{"compound": "B-decorated Σ17 [001](530) symmetric tilt GB of bcc-Mo", "system": "1.15 solutes per nm² of boundary", "method": "DFT-PBEsol", "remark": "the same calculation in r2SCAN missed its lab check", "most negative segregation energy among the sites, from the most stable site in bulk Mo (negative = attractive) [eV]": -3.19}